Hg2AsI2 [No. 2] (at 4 gigapascals) was studied in rVV10 (remark: without LO-TO splitting), where its top optical phonon equals 238 cm⁻¹.
Ca4AuZn [No. 123] was studied in GGA-PBEsol (remark: without LO-TO splitting), where its top optical phonon equals 194 cm⁻¹.
Nb3B4 [No. 71] was studied in HSE12s (remark: without LO-TO splitting), where its top optical phonon equals 777 cm⁻¹.
antiperovskite Sc3BPb was studied in GGA-PBEsol (remark: without LO-TO splitting), where its top optical phonon equals 485 cm⁻¹.